Calculated properties

crystal, system, functional, remark, result
gaseous AcOnBu, name: butyl acetate, ωB97X-D3(BJ), -, Hirshfeld atomic charge of the C with no bonds to H 0.20 e
the gas-phase dissociative ionization e⁻ + Rh(OMe) → Rh + OCH3⁺ (rearranged) + 2 e⁻, -, PBE0-D3(BJ)//ωB97X-D3(BJ), not checked against measurements; a ground state's spin is unsure; an atom's spin-orbit lowering may be too small, thermochemical onset at 0 K 9.74 eV